Relaxed structures from a DFT study of Ge on C's site at the Lomer edge dislocation in C (Fd-3m)

They can include metastable forms and reference structures, such as a clean host or a free molecule. Learned potentials proposed many of the starting structures, and made any amorphous part.

The defect in the dipole's cell (C559Ge), relaxed in r2SCAN:
560
Lattice="12.608 -12.6352 -1.2587 12.6073 12.6352 1.2585 0 0 10.0687" pbc="T T T"
C 12.606 -11.262 -0.001
C 13.98 -10.372 -0.001
C 11.469 -10.327 -0.001
C 12.908 -7.663 -0.001
C 15.444 -7.685 -0.001
C 7.977 -7.566 0
C 10.436 -7.628 0
C 11.686 -6.756 -0.001
C 14.189 -6.768 -0.001
C 16.749 -6.78 0
C 6.724 -6.734 0
C 9.224 -6.739 0
C 5.484 -4.229 0
C 7.965 -4.23 0
C 10.4 -4.132 -0.001
C 12.866 -4.07 -0.001
C 15.41 -4.032 -0.001
C 18.013 -3.97 0
C 20.635 -3.969 0
C 6.724 -3.432 0
C 4.314 -3.3 0
C 9.136 -3.304 0
C 11.559 -3.191 -0.001
C 14.064 -3.149 -0.001
C 16.647 -3.088 -0.001
C 22.004 -3.085 0.001
C 19.324 -2.997 0
C 5.927 -0.844 0
C 7.525 -0.849 0
C 0.983 -0.458 0.003
C 3.507 -0.53 0.003
C 9.951 -0.549 0
C 12.465 -0.476 0
C 15 -0.427 0
C 23.654 -0.407 0.005
C 17.608 -0.312 0
C 21.051 -0.307 0
C 12.466 -12.148 1.255
C 14.065 -9.479 1.258
C 11.559 -9.437 1.258
C 12.866 -8.558 1.258
C 15.411 -8.597 1.258
C 10.399 -8.497 1.258
C 6.724 -5.899 1.258
C 9.224 -5.892 1.258
C 11.686 -5.874 1.258
C 14.189 -5.861 1.258
C 16.75 -5.851 1.258
C 19.324 -5.847 1.258
C 5.471 -5.065 1.258
C 7.976 -5.065 1.258
C 10.436 -5.001 1.258
C 12.908 -4.966 1.258
C 15.444 -4.945 1.258
C 18.031 -4.904 1.258
C 6.724 -2.624 1.258
C 4.38 -2.432 1.258
C 9.07 -2.439 1.258
C 11.469 -2.299 1.258
C 13.979 -2.255 1.258
C 16.581 -2.184 1.258
C 22.071 -2.179 1.258
C 19.324 -2.072 1.258
C 5.64 -1.672 1.258
C 7.81 -1.676 1.258
C 3.323 -1.421 1.258
C 10.131 -1.436 1.258
C 12.606 -1.362 1.258
C 15.14 -1.311 1.258
C 23.515 -1.296 1.258
C 17.775 -1.19 1.258
C 20.882 -1.184 1.258
C 5.173 1.196 1.258
C 8.275 1.183 1.26
C 2.536 1.321 1.258
C 10.911 1.305 1.259
C 13.447 1.357 1.259
C 15.924 1.43 1.259
C 22.737 1.447 1.258
C 18.248 1.671 1.26
C 20.418 1.678 1.258
C 6.713 2.074 1.259
C 3.975 2.191 1.258
C 9.461 2.177 1.261
C 12.071 2.25 1.259
C 14.584 2.294 1.259
C 16.989 2.432 1.261
C 21.675 2.447 1.258
C 19.332 2.625 1.259
C 5.422 4.907 1.258
C 8.009 4.903 1.259
C 10.598 4.941 1.26
C 13.142 4.967 1.257
C 15.621 4.998 1.26
C 18.079 5.066 1.259
C 6.716 5.848 1.259
C 9.291 5.851 1.26
C 11.856 5.862 1.259
C 14.368 5.874 1.259
C 16.832 5.893 1.259
C 15.656 8.508 1.261
C 10.632 8.606 1.261
C 13.184 8.569 1.288
C 11.981 9.498 1.266
C 14.501 9.458 1.267
C 12.607 -11.265 2.516
C 13.98 -10.374 2.516
C 11.47 -10.329 2.516
C 12.908 -7.663 2.517
C 15.444 -7.685 2.517
C 7.977 -7.566 2.517
C 10.436 -7.628 2.517
C 11.686 -6.756 2.517
C 14.189 -6.768 2.517
C 16.749 -6.78 2.516
C 6.724 -6.734 2.516
C 9.224 -6.739 2.517
C 5.484 -4.229 2.516
C 7.965 -4.23 2.516
C 10.4 -4.132 2.517
C 12.866 -4.07 2.516
C 15.41 -4.032 2.516
C 18.013 -3.97 2.516
C 20.635 -3.969 2.516
C 6.724 -3.432 2.516
C 4.314 -3.3 2.515
C 9.136 -3.305 2.517
C 11.559 -3.191 2.517
C 14.063 -3.149 2.516
C 16.647 -3.088 2.516
C 22.004 -3.085 2.515
C 19.324 -2.997 2.516
C 5.927 -0.845 2.516
C 7.524 -0.85 2.516
C 0.983 -0.458 2.513
C 3.508 -0.53 2.513
C 9.951 -0.55 2.517
C 12.465 -0.476 2.516
C 15 -0.427 2.516
C 23.654 -0.407 2.511
C 17.608 -0.313 2.516
C 21.051 -0.307 2.516
C 5.003 0.317 2.515
C 8.443 0.308 2.517
C 2.397 0.437 2.514
C 11.052 0.422 2.517
C 13.588 0.47 2.517
C 16.103 0.543 2.516
C 22.556 0.561 2.513
C 18.535 0.845 2.516
C 20.132 0.851 2.516
C 6.716 2.998 2.517
C 4.04 3.094 2.517
C 9.396 3.084 2.517
C 11.986 3.146 2.517
C 14.494 3.188 2.517
C 16.921 3.3 2.517
C 21.742 3.31 2.517
C 19.332 3.433 2.517
C 5.405 3.974 2.517
C 8.027 3.969 2.517
C 10.634 4.03 2.517
C 13.184 4.07 2.517
C 15.656 4.129 2.517
C 18.091 4.23 2.517
C 20.571 4.234 2.517
C 16.831 6.741 2.517
C 9.292 6.781 2.517
C 11.857 6.772 2.517
C 14.367 6.76 2.517
C 15.619 7.635 2.517
C 8.011 7.731 2.517
C 10.599 7.69 2.517
C 13.142 7.674 2.517
C 12.067 10.393 2.517
C 14.59 10.35 2.517
C 13.45 11.287 2.517
C 13.184 8.569 3.746
C 12.467 -12.151 3.774
C 14.065 -9.48 3.775
C 11.559 -9.438 3.775
C 12.866 -8.559 3.775
C 15.41 -8.598 3.775
C 10.4 -8.498 3.775
C 6.725 -5.899 3.775
C 9.224 -5.892 3.775
C 11.686 -5.874 3.775
C 14.188 -5.861 3.775
C 16.748 -5.851 3.775
C 19.322 -5.847 3.774
C 5.473 -5.065 3.774
C 7.977 -5.065 3.775
C 10.436 -5.001 3.775
C 12.908 -4.966 3.775
C 15.443 -4.945 3.775
C 18.029 -4.904 3.775
C 6.725 -2.624 3.775
C 4.381 -2.431 3.773
C 9.07 -2.439 3.775
C 11.469 -2.299 3.775
C 13.979 -2.255 3.775
C 16.581 -2.184 3.775
C 22.069 -2.178 3.772
C 19.322 -2.072 3.775
C 5.641 -1.672 3.775
C 7.811 -1.676 3.775
C 3.328 -1.414 3.765
C 10.132 -1.436 3.775
C 12.606 -1.362 3.775
C 15.14 -1.311 3.775
C 23.51 -1.283 3.762
C 17.775 -1.19 3.775
C 20.881 -1.184 3.774
C 5.17 1.194 3.775
C 8.274 1.183 3.773
C 2.535 1.319 3.775
C 10.911 1.305 3.774
C 13.447 1.357 3.774
C 15.924 1.43 3.774
C 22.739 1.443 3.774
C 18.248 1.671 3.773
C 20.419 1.677 3.775
C 6.713 2.073 3.775
C 3.974 2.189 3.775
C 9.461 2.177 3.773
C 12.071 2.25 3.774
C 14.584 2.294 3.774
C 16.989 2.431 3.773
C 21.677 2.444 3.775
C 19.332 2.624 3.774
C 5.422 4.907 3.775
C 8.009 4.903 3.774
C 10.598 4.941 3.773
C 13.142 4.967 3.776
C 15.621 4.998 3.773
C 18.079 5.065 3.774
C 6.716 5.848 3.775
C 9.291 5.851 3.774
C 11.856 5.862 3.774
C 14.368 5.874 3.774
C 16.832 5.893 3.774
C 15.656 8.508 3.772
C 10.632 8.606 3.772
C 11.981 9.498 3.767
C 14.501 9.458 3.766
C 12.607 -11.266 5.034
C 13.98 -10.374 5.034
C 11.469 -10.33 5.034
C 12.908 -7.663 5.034
C 15.443 -7.685 5.034
C 7.979 -7.567 5.033
C 10.437 -7.629 5.034
C 11.687 -6.756 5.034
C 14.188 -6.769 5.034
C 16.747 -6.78 5.033
C 6.728 -6.735 5.033
C 9.225 -6.739 5.034
C 5.487 -4.23 5.033
C 7.966 -4.23 5.034
C 10.4 -4.132 5.034
C 12.866 -4.07 5.034
C 15.409 -4.032 5.034
C 18.01 -3.97 5.033
C 20.629 -3.97 5.033
C 6.726 -3.432 5.033
C 4.315 -3.301 5.032
C 9.137 -3.304 5.034
C 11.559 -3.191 5.034
C 14.063 -3.149 5.034
C 16.646 -3.088 5.033
C 22.003 -3.086 5.032
C 19.323 -2.997 5.033
C 5.925 -0.845 5.034
C 7.524 -0.849 5.034
C 0.984 -0.459 5.032
C 3.502 -0.535 5.032
C 9.951 -0.549 5.033
C 12.465 -0.476 5.033
C 15 -0.427 5.033
C 23.659 -0.413 5.031
C 17.608 -0.313 5.033
C 21.053 -0.309 5.033
C 5.001 0.315 5.034
C 8.444 0.309 5.033
C 2.396 0.435 5.033
C 11.052 0.422 5.033
C 13.588 0.471 5.033
C 16.104 0.543 5.033
C 22.559 0.556 5.033
C 18.534 0.846 5.033
C 20.133 0.85 5.033
C 6.715 2.997 5.033
C 4.04 3.093 5.034
C 9.392 3.076 5.027
C 11.984 3.141 5.031
C 14.497 3.183 5.031
C 16.926 3.294 5.027
C 21.744 3.309 5.033
C 19.334 3.432 5.032
C 5.404 3.973 5.033
C 8.024 3.966 5.031
C 10.622 4.014 5.025
C 13.183 4.064 5.032
C 15.666 4.115 5.024
C 18.094 4.227 5.031
C 20.573 4.233 5.033
C 16.834 6.74 5.032
C 9.287 6.779 5.031
C 11.85 6.773 5.029
C 14.373 6.76 5.028
C 15.622 7.634 5.03
C 8.007 7.731 5.032
C 10.595 7.69 5.029
C 13.147 7.69 4.984
C 12.052 10.419 5.013
C 14.609 10.374 5.015
C 13.453 11.297 5.026
C 13.205 8.704 6.113
C 12.467 -12.151 6.293
C 14.064 -9.48 6.292
C 11.559 -9.438 6.292
C 12.866 -8.559 6.292
C 15.41 -8.597 6.292
C 10.4 -8.498 6.292
C 6.735 -5.9 6.292
C 9.227 -5.892 6.292
C 11.687 -5.874 6.292
C 14.188 -5.861 6.292
C 16.745 -5.851 6.292
C 19.31 -5.846 6.292
C 5.491 -5.067 6.292
C 7.983 -5.066 6.292
C 10.438 -5.002 6.292
C 12.908 -4.966 6.292
C 15.442 -4.945 6.292
C 18.023 -4.905 6.292
C 6.724 -2.624 6.292
C 4.378 -2.434 6.292
C 9.07 -2.439 6.292
C 11.469 -2.299 6.292
C 13.979 -2.254 6.292
C 16.581 -2.184 6.292
C 22.074 -2.182 6.292
C 19.324 -2.073 6.292
C 5.639 -1.673 6.292
C 7.81 -1.675 6.292
C 3.319 -1.424 6.292
C 10.131 -1.435 6.292
C 12.606 -1.362 6.292
C 15.14 -1.311 6.292
C 23.52 -1.298 6.292
C 17.775 -1.19 6.292
C 20.885 -1.185 6.292
C 5.17 1.193 6.292
C 8.275 1.184 6.292
C 2.535 1.318 6.292
C 10.91 1.304 6.292
C 13.448 1.356 6.292
C 15.924 1.43 6.292
C 22.739 1.442 6.292
C 18.248 1.672 6.292
C 20.418 1.677 6.292
C 6.714 2.074 6.292
C 3.974 2.189 6.292
C 9.462 2.177 6.291
C 12.071 2.248 6.291
C 14.586 2.292 6.291
C 16.989 2.432 6.291
C 21.677 2.443 6.292
C 19.332 2.624 6.292
C 5.42 4.907 6.292
C 8.003 4.9 6.29
C 10.58 4.912 6.271
C 13.142 4.954 6.293
C 15.638 4.972 6.272
C 18.084 5.063 6.29
C 6.709 5.847 6.291
C 9.275 5.845 6.287
C 11.813 5.82 6.277
C 14.402 5.834 6.277
C 16.841 5.888 6.288
C 15.659 8.506 6.285
C 10.624 8.601 6.285
C 11.978 9.538 6.251
C 14.516 9.489 6.253
C 12.607 -11.265 7.552
C 13.98 -10.373 7.551
C 11.469 -10.329 7.551
C 12.908 -7.663 7.551
C 15.443 -7.685 7.551
C 7.979 -7.567 7.551
C 10.437 -7.629 7.551
C 11.687 -6.756 7.551
C 14.188 -6.768 7.551
C 16.747 -6.78 7.551
C 6.728 -6.735 7.552
C 9.225 -6.739 7.551
C 5.488 -4.23 7.552
C 7.966 -4.23 7.551
C 10.4 -4.132 7.551
C 12.866 -4.07 7.551
C 15.41 -4.032 7.551
C 18.01 -3.97 7.551
C 20.629 -3.97 7.552
C 6.726 -3.431 7.552
C 4.315 -3.301 7.552
C 9.137 -3.304 7.551
C 11.559 -3.191 7.551
C 14.063 -3.148 7.551
C 16.646 -3.088 7.551
C 22.003 -3.085 7.553
C 19.323 -2.997 7.552
C 5.925 -0.845 7.551
C 7.524 -0.849 7.551
C 0.984 -0.459 7.553
C 3.502 -0.535 7.553
C 9.951 -0.549 7.551
C 12.465 -0.476 7.551
C 15 -0.427 7.551
C 23.659 -0.413 7.553
C 17.608 -0.312 7.551
C 21.052 -0.309 7.551
C 5.001 0.316 7.551
C 8.444 0.309 7.551
C 2.396 0.435 7.552
C 11.052 0.422 7.551
C 13.588 0.471 7.551
C 16.104 0.543 7.551
C 22.559 0.556 7.551
C 18.534 0.846 7.551
C 20.132 0.85 7.551
C 6.716 2.998 7.551
C 4.04 3.093 7.551
C 9.394 3.078 7.551
C 11.984 3.14 7.551
C 14.497 3.182 7.551
C 16.924 3.296 7.551
C 21.743 3.309 7.551
C 19.333 3.433 7.551
C 5.404 3.973 7.551
C 8.024 3.967 7.551
C 10.626 4.016 7.551
C 13.184 4.06 7.551
C 15.662 4.118 7.551
C 18.093 4.228 7.551
C 20.573 4.233 7.551
C 11.662 6.638 7.551
C 14.533 6.626 7.551
C 16.867 6.74 7.551
C 9.244 6.782 7.551
C 15.664 7.618 7.551
C 7.985 7.727 7.551
C 10.532 7.666 7.551
Ge 13.113 7.672 7.551
C 12.077 10.402 7.551
C 14.589 10.356 7.551
C 13.451 11.29 7.551
C 12.466 -12.148 8.812
C 14.065 -9.479 8.809
C 11.559 -9.437 8.809
C 12.866 -8.558 8.809
C 15.411 -8.597 8.809
C 10.4 -8.497 8.809
C 6.725 -5.899 8.81
C 9.224 -5.892 8.81
C 11.686 -5.873 8.809
C 14.188 -5.861 8.809
C 16.749 -5.851 8.81
C 19.322 -5.847 8.81
C 5.473 -5.065 8.81
C 7.977 -5.065 8.81
C 10.436 -5.001 8.81
C 12.908 -4.966 8.809
C 15.443 -4.944 8.81
C 18.029 -4.904 8.81
C 6.725 -2.623 8.81
C 4.381 -2.431 8.812
C 9.07 -2.439 8.81
C 11.469 -2.299 8.81
C 13.979 -2.254 8.81
C 16.581 -2.184 8.81
C 22.069 -2.178 8.813
C 19.322 -2.072 8.81
C 5.641 -1.672 8.81
C 7.811 -1.675 8.81
C 3.328 -1.414 8.82
C 10.132 -1.435 8.81
C 12.606 -1.362 8.81
C 15.14 -1.31 8.81
C 23.51 -1.283 8.823
C 17.775 -1.19 8.81
C 20.881 -1.184 8.81
C 5.17 1.194 8.81
C 8.275 1.184 8.81
C 2.535 1.319 8.81
C 10.911 1.304 8.81
C 13.448 1.356 8.81
C 15.924 1.43 8.81
C 22.739 1.443 8.81
C 18.248 1.672 8.81
C 20.418 1.677 8.81
C 6.714 2.074 8.81
C 3.974 2.19 8.81
C 9.462 2.177 8.811
C 12.071 2.248 8.811
C 14.586 2.292 8.81
C 16.988 2.432 8.811
C 21.677 2.444 8.809
C 19.332 2.625 8.81
C 5.42 4.907 8.81
C 8.003 4.9 8.812
C 10.579 4.912 8.83
C 13.142 4.954 8.809
C 15.638 4.972 8.83
C 18.084 5.063 8.812
C 6.709 5.847 8.81
C 9.275 5.845 8.815
C 11.813 5.82 8.825
C 14.402 5.834 8.825
C 16.841 5.888 8.814
C 15.659 8.506 8.817
C 10.624 8.601 8.817
C 14.516 9.489 8.849
C 11.978 9.538 8.851
C 13.205 8.704 8.989
C 5.003 0.318 10.07
C 8.444 0.309 10.069
C 2.397 0.437 10.07
C 11.053 0.422 10.069
C 13.588 0.471 10.069
C 16.104 0.543 10.069
C 22.556 0.561 10.072
C 18.533 0.846 10.069
C 20.132 0.851 10.069
C 6.715 2.998 10.069
C 4.04 3.094 10.068
C 9.392 3.076 10.074
C 11.984 3.141 10.071
C 14.497 3.184 10.071
C 16.926 3.294 10.074
C 21.743 3.31 10.068
C 19.333 3.432 10.069
C 5.404 3.973 10.068
C 8.024 3.966 10.07
C 10.622 4.014 10.077
C 13.183 4.064 10.069
C 15.666 4.115 10.078
C 18.093 4.228 10.07
C 20.572 4.234 10.068
C 16.834 6.74 10.07
C 9.287 6.78 10.071
C 11.85 6.773 10.072
C 14.373 6.76 10.074
C 15.622 7.634 10.072
C 8.008 7.731 10.07
C 10.596 7.69 10.072
C 13.147 7.69 10.118
C 12.052 10.419 10.088
C 14.609 10.374 10.087
C 13.453 11.297 10.076
